Calculations on Y on a 6H-SiC (000-1) substrate with r2SCAN yield an energy per unit interface area of 0.68 J/m2.